Computed values

Task: estimate the r2SCAN+rVV10 result for a substitutional I impurity at the S site in HfSnS2Te2 (P-3m1) (1 out of 8) (remark: doubtful: it includes the strain energy of another functional's geometry).
Answer: energy of substitution 0.47 eV

Q: What does HSE06 give for a substitutional Ge impurity at the Pb site (14-fold site) in Li8Pb3 (C2/m) (1 out of 9)?
A: The energy of substitution is 0.17 eV.

Task: estimate the r2SCAN+rVV10 result for a substitutional As impurity at the O site (4-fold site) in KSbP2O8 (R-3) (1 out of 32) (remark: doubtful: it includes the strain energy of another functional's geometry).
Answer: energy of substitution 6.25 eV

Q: What does r2SCAN give for a substitutional Nb impurity at the Sc site in Sc2RuPd (P4/mmm) (1 out of 16)?
A: The energy of substitution is 1.17 eV.

Q: What does PET-OMat-S (machine-learned potential) give for a substitutional Ti impurity at the Zr site (site 2 of 2) in LaZr4Se8 (R-3m) (1 out of 16)?
A: The energy of substitution is 0.74 eV.

Q: What does r2SCAN+rVV10 give for a substitutional Ga impurity at the Si site (site 2 of 2) in Sn3Si3N8 (C2) (1 out of 6) (remark: doubtful: it includes the strain energy of another functional's geometry)?
A: The energy of substitution is 2.26 eV.

Q: What does rVV10 give for a substitutional vanadium impurity at the Zr site (site 3 of 3) in HfZr3S6Se2 (P2/m) (1 out of 6)?
A: The energy of substitution is 2.69 eV.

Q: What does r2SCAN give for a substitutional Si impurity at the C site (site 1 of 2) in Ti2CN (P-1) (1 out of 6)?
A: The energy of substitution is 4.49 eV.

Task: estimate the HSE06 result for a substitutional Li impurity at the Pd site in Nb2Pd (P4/nmm) (1 out of 8) (remark: doubtful: it includes the strain energy of another functional's geometry).
Answer: energy of substitution 1.22 eV

Q: What does PET-OMat-S (machine-learned potential) give for Co substituting for Ga in zinc-blende GaN (F-43m) (1 in 16)?
A: The energy of substitution is 2.93 eV.

Q: What does r2SCAN-L give for a substitutional Au impurity at the Ni site (site 2 of 2) in Ni6InSn (P-6m2) (1 out of 18) (remark: doubtful: it includes the strain energy of another functional's geometry)?
A: The energy of substitution is 0.45 eV.

Q: What does HSE06 give for a substitutional Nb impurity at the Ta site (site 2 of 4) in Ta7Mo (P2/m) (1 out of 28)?
A: The energy of substitution is 0.04 eV.

Q: What does HSE06 give for a substitutional Ca impurity at the Mg site (next to 5 Mg, 8 Rh and 1 Sc) in Mg4ScRh5 (P4/mmm) (1 out of 16)?
A: The energy of substitution is 0.94 eV.

Task: estimate the r2SCAN result for a substitutional Al impurity at the In site in SrNi4In2 (I4/mcm) (1 out of 8).
Answer: energy of substitution -0.52 eV

Q: What does PBEsol give for a substitutional La impurity at the Ca site in CaIn2Ge2 (P-3m1) (1 out of 6)?
A: The energy of substitution is -0.51 eV.

Task: estimate the r2SCAN+D3(BJ)+SOC result for a substitutional Zn impurity at the Ge site in V6GeSb (Pm-3) (1 out of 4).
Answer: energy of substitution 2.02 eV